DFT results

## monoclinic Ga4SiO8 (C2/m), (001) facet, 22.6 Å slab
r2SCAN+D3(BJ) results
remark: doubtful: it includes the strain energy of another functional's geometry
surface energy: 1.84 J/m²

## tetragonal ScTi2PtN (I4/mcm), (100) facet, 5.7 Å slab
optB88-vdW results
remark: doubtful: it includes the strain energy of another functional's geometry
surface energy: 2.10 J/m²

## orthorhombic Ga2BAs2Sb (Imm2), (100) facet, 5.8 Å slab
r²SCAN results
surface energy: 0.79 J/m²

## orthorhombic Ti3Zn2Ga (Cmmm), (100) facet, 7.9 Å slab
HSE06 results
remark: doubtful: it includes the strain energy of another functional's geometry
surface energy: 1.89 J/m²

## YCuBi2 (P4/nmm), (101) surface, 8.1 Å film
PBEsol results
surface energy: 0.72 J/m²

## monoclinic Ir3Zn7 (C2/m), (100) facet, 20.0 Å slab
PBEsol results
surface energy: 1.96 J/m²

## orthorhombic NbCo6Al5 (Cmmm), (010) facet, 18.3 Å slab
r²SCAN results
remark: doubtful: it includes the strain energy of another functional's geometry
surface energy: 2.19 J/m²

## tetragonal CsTcO4, (001) facet, 13.9 Å slab
r²SCAN results
surface energy: 0.14 J/m²

## monoclinic Ag2Te2S (C2/m), (010) facet, 6.4 Å slab
HSE06 results
remark: doubtful: it includes the strain energy of another functional's geometry
surface energy: 0.25 J/m²

## tetragonal VCo4Al5 (P4/mmm), (110) facet, 4.0 Å slab
r²SCAN results
surface energy: 2.38 J/m²

## monoclinic Ba2Mg6In (C2/m), (100) facet, 10.6 Å slab
HISS results
remark: doubtful: it includes the strain energy of another functional's geometry
surface energy: 0.48 J/m²

## ZrAuZn2 (F-43m), (110) surface, 11.4 Å film
MS-B86bl results
remark: doubtful: it includes the strain energy of another functional's geometry
surface energy: 1.24 J/m²